We ran RPBE//r²SCAN+rVV10 on α-cristobalite SiO2(101) with an initial single-silanol density of 4.9 nm⁻², following HCl adsorption at 0.6 nm⁻² (surface area of 1.63 nm² per cell) and found that its vacuum potential energy step change from the unmodified surface, relative to the deep-slab potential is -0.01 eV. When the initially bare amorphous HfO2 surface at an adsorbed HBr coverage of 2.5 nm⁻² (surface area of 1.20 nm² per cell) is calculated with RPBE//r²SCAN+rVV10 (remark: a rebuilt layer, which a real surface needn't reach; one patch of a glass that a learned potential made), the vacuum potential energy step change from the unmodified surface, relative to the deep-slab potential is 0.11 eV. When silicon (100) surface, initially bare with p(2×2) buckled dimers, with 10.2 × 10¹⁴ Br atoms/cm² adsorbed (surface area of 1.18 nm² per cell) is calculated with HSE06//r²SCAN+rVV10 (remark: a rebuilt layer, which a real surface needn't reach; r2SCAN+rVV10 missed its lab check on level shifts), the vacuum potential energy step change from the unmodified surface, relative to the deep-slab potential is 0.62 eV. When anatase-phase TiO2(101) slab, bare at the start, after O → 2 Cl replacement at 5.2 O sites per nm² (surface area of 1.16 nm² per cell) is calculated with HSE06//r²SCAN+rVV10, the vacuum potential energy step change from the unmodified surface, relative to the deep-slab potential is 1.58 eV.